We ran r2SCAN + T-matrix and Boltzmann transport on oxygen-site boron in bixbyite In2O3 in Ia-3, cubic (charge +5, B relaxed off the site, like an interstitial beside a vacancy, no free-carrier scattering, 1e20 defects/cm³) (remark: this method missed its lab check on dopants that give free carriers; the defect's scattering is probably a little low) and found that its loss of lattice thermal conductivity (LTC) at 300 K is 36 % and its added lattice thermal resistivity Δ(1/κL) at 300 K is 42 m K/kW. We ran ωB97M-V//ωB97X-D3(BJ) on gaseous RuO(CH3N(CH3)NH)F3 (remark: spin-contaminated) and found that its ET − ES is 16.8 kJ/mol. We ran PBEsol on HSE06 geometries on molybdenum at an interstitial site in 4H-SiC (4H polytype, charge +2, spin 1, about Cs symmetry, nucleus: Si with 4 C at 1.86 to 1.88 Å, 3.97 Å from the atom with the most spin) (remark: the ground state is unsure; the isotropic part lacks core polarization) and found that its ²⁹Si Fermi contact term is 3.62 MHz and its silicon-29 dipolar hyperfine coupling constant (A∥ − A_iso)/2 is 0.11 MHz. We ran rev-vdW-DF2 on CO/Rh(211) with 9.4 CO nm⁻² preadsorbed (1.07 nm² cell) and found that its net adsorbate charge (Bader partitioning of the electron density) is -0.29 e, its change in surface work function after adsorption is 0.11 eV and its ω_max of the adsorbate (harmonic) is 1749 cm⁻¹. We ran r2SCAN+rVV10 on one H2O molecule in non-crystalline CaMgSi2O6 (at one cell's bottleneck, in a ring of 3 Ca, 1 Mg, 2 Si and 6 O atoms, centred 1.14 Å from the nearest atom of the undisturbed glass, closest contact H to O 1.37 Å, at the transition state) (remark: a learned potential made the glass; bonds of the glass change; for the intact gas, which may also react with the glass; a lower path may be missing) and found that its sum of the net Bader charges of the molecule's atoms is -0.08 e, its maximum bond length in the molecule is 1.031 angstrom, its max. glass-atom displacement is 1.09 angstrom and its glass strain energy is 1.76 eV. When a Zn atom (bonded to 4 O; 3.26 Å from the defect) at an O vacancy with one H 4.2 Å away (charge +1; as H on metal; the missing O was bonded to 3 In and 1 Zn; the metals nearest to the vacant site are In at 2.0 Å, In at 2.3 Å, In at 2.5 Å, Zn at 2.6 Å and Zn at 2.6 Å) in a-InZnO (In:Zn = 1:1) is calculated with DFT (r2SCAN) (remark: such values missed their lab check; a learned potential made the glass), the zinc-67 quadrupolar coupling C_Q is -19.7 MHz and the asymmetry ηQ of the quadrupole coupling tensor is 0.52. When germanium at an interstitial site in hexagonal Ti3SiC2 in P63/mmc, hexagonal is calculated with DFT (r2SCAN) (remark: not checked against measurements; it pushes an atom of Si off its site), the dissolution energy of Ge, referenced to bulk Ge is 1.02 eV. We ran DD-r2SCAN on indium-site antimony in cubic InP in F-43m, cubic (net spin 1 μB at charge +1 and 0 μB at charge 0) (remark: such barriers missed their lab check, and real ones can be far lower) and found that its classical electron trapping barrier from configuration-coordinate potential energy curves, defect charge +1 before capture is 0.02 eV, its electron capture barrier from Marcus theory (initial charge state +1) is 0.01 eV, its hole capture barrier Eb (classical, CCD, initial charge state q = 0) is 1.69 eV and its Marcus-theory energy barrier to hole capture, initial charge 0 is 1.30 eV. We ran PBE0-D3(BJ)//ωB97X-D3(BJ) on the gas-phase protolysis MoCp2Cl2 + N2H4 → Mo(NH2NH)CpCl2 + CpH (remark: the same calculation in ωB97M-V missed its lab check on activation energies; a far lower saddle may exist) and found that its H(TS) − H(separated reactants) at 298 K for triplet step 2 of 2 is 54.3 kJ/mol. We ran DFT (LDA) on ZB Al0.75Sc0.25N:Si,C (2.08% of cations replaced by Si, 2.08% of anions by C) (stress-free, one quasi-random Al35Sc12SiCN47 cell) (remark: not checked against measurements) and found that its energy relative to the wurtzite phase is 91.7 meV per formula unit. When an O atom (bonded to 3 In and 1 Zn; 2.88 Å from the defect) at an O vacancy holding one H (charge -1; as H on metal; the missing O was bonded to 3 In and 1 Ga; nearest metals Ga at 1.6 Å, In at 1.8 Å, In at 2.3 Å, In at 2.7 Å and In at 3.4 Å) in amorphous InGaZnO_x (In/Ga/Zn molar ratio 3/1/1) is calculated with DFT (r2SCAN) (remark: not checked against measurements; a learned potential made the glass; metals trap two of the electrons, and in HSE06 such forms are almost never as stable as charge +1; without the cell's charged background, about 0.2 eV higher per unit of positive charge; with the core hole its sign may differ), the initial-state O 1s core-level binding energy shift relative to the O average in the defect-free film is -0.06 eV and the initial-state contribution to the O 1s binding energy shift, referenced to the same atom with no defect present is -0.26 eV. When adsorbed CH3 on the Co/Si-terminated (100) surface of CoSi at a cyclopentadienyl precoverage of 1.9 nm⁻² (1.56 nm² cell) is calculated with optB88-vdW//rev-vdW-DF2 (remark: the same calculation in rev-vdW-DF2 missed its lab check on clean surfaces), the adsorption energy, with more negative values meaning stronger binding is -2.19 eV.